Computed values

DFT (r2SCAN) run on CaNi4Si2 (P42/mnm, #136) finished: formation energy = -0.51 eV atom⁻¹
DFT (LDA) run on TiSnPtSe6 (P312, #149) (remark: doubtful: it relaxed to a cell whose proportions differ from the given one's by over 8%) finished: formation energy = -0.56 eV atom⁻¹
TM run on Ni2AsPO8 (Imm2, #44) (remark: doubtful: it includes the strain energy of another functional's geometry) finished: formation energy = -1.29 eV atom⁻¹
DFT (r2SCAN) run on HgSn3SbAs (P21/m) finished: formation energy = 0.06 eV atom⁻¹
rVV10 run on PbTe (P63/mmc, #194) (remark: doubtful: it includes the strain energy of another functional's geometry) finished: formation energy = -0.34 eV atom⁻¹ [observed: PbTe (Fm-3m): formation enthalpy -70.7 kJ/mol (298 K)]
PET-OMat-S (machine-learned potential) run on BaSr2Pd2Cd2 (C2/c, #15) finished: formation energy = -0.45 eV atom⁻¹
hybrid DFT (HSE06) run on BaSI (C2/m) finished: formation energy = -1.83 eV atom⁻¹
BEEF-vdW run on Ba6As4BiSb (P31m, #157) finished: formation energy = -1.04 eV atom⁻¹
DFT-PBEsol run on Ru2GeSi (Fm-3m, #225) finished: formation energy = -0.49 eV atom⁻¹
DFT-PBEsol run on Cs4CuAgNb2S8 (F222, #22) finished: formation energy = -1.09 eV atom⁻¹
PET-OMat-S (machine-learned potential) run on VPt12Pd3 (P4/mmm) finished: formation energy = -0.17 eV atom⁻¹
optB88-vdW run on CrMoPt6 (P-6m2, #187) (remark: doubtful: it includes the strain energy of another functional's geometry) finished: formation energy = -0.21 eV atom⁻¹
rev-vdW-DF2 run on MgHf12In3 (P4/mmm) (remark: doubtful: it includes the strain energy of another functional's geometry) finished: formation energy = -0.08 eV atom⁻¹
DFT (LDA) run on CuCoSnSe4 (Imma) (remark: doubtful: it includes the strain energy of another functional's geometry) finished: formation energy = -0.30 eV atom⁻¹
DFT (LDA) run on ScSeS (C2/m, #12) (remark: doubtful: it includes the strain energy of another functional's geometry) finished: formation energy = -1.64 eV atom⁻¹
DFT (r2SCAN) run on Ag2Te2S (C2/m, #12) finished: formation energy = -0.02 eV atom⁻¹
r²SCAN+rVV10 run on Al4InP3Sb2 (Imm2, #44) (remark: doubtful: it includes the strain energy of another functional's geometry) finished: formation energy = -0.42 eV atom⁻¹
PET-OMAD-S (machine-learned potential) run on Mg5In6Al (Immm) finished: formation energy = -0.08 eV atom⁻¹
hybrid DFT (HSE06) run on Sc2ZnAl3 (P63/mmc) (remark: doubtful: it includes the strain energy of another functional's geometry) finished: formation energy = -0.48 eV atom⁻¹
PET-MAD-S 1.6+D3(BJ) (machine-learned potential) run on SnGeBi4Se8 (Cm, #8), two-dimensional structure, 1 layer finished: formation energy = -0.34 eV atom⁻¹
hybrid DFT (HSE06) run on RbAlO2 (I-42d, #122) finished: formation energy = -2.61 eV atom⁻¹
vdW-DF-cx run on Ba2ZnBiSb (Cmc21, #36) (remark: doubtful: it includes the strain energy of another functional's geometry) finished: formation energy = -0.84 eV atom⁻¹
DFT (r2SCAN) run on Rb4BeP2 (R-3m, #166) finished: formation energy = -0.49 eV atom⁻¹
MS1 run on BaPb4TeS4 (Imm2) (remark: doubtful: it includes the strain energy of another functional's geometry) finished: formation energy = -0.80 eV atom⁻¹
MACE-MPA-0 (machine-learned potential) run on MnRuNiAl (F-43m, #216) finished: formation energy = -0.38 eV atom⁻¹
DFT (LDA) run on CaRhGa3 (I4mm) (remark: doubtful: it includes the strain energy of another functional's geometry) finished: formation energy = -0.57 eV atom⁻¹
MACE-MPA-0 (machine-learned potential) run on Rb8Na4Bi3As (Imm2, #44) finished: formation energy = -0.36 eV atom⁻¹
PET-MAD-S 1.6 (machine-learned potential) run on LaIrGe (P213) finished: formation energy = -0.92 eV atom⁻¹
DFT (r2SCAN) run on Ca2Ag (P-62m, #189) finished: formation energy = -0.22 eV atom⁻¹
DFT-PBEsol run on MgGe2O5 (Pbam, #55) finished: formation energy = -2.03 eV atom⁻¹
DFT (r2SCAN) run on ZrIrPtZn (I-4m2, #119) finished: formation energy = -0.88 eV atom⁻¹
hybrid DFT (HSE06) run on Pb4Cd2Te3Se3 (C2, #5) finished: formation energy = -0.50 eV atom⁻¹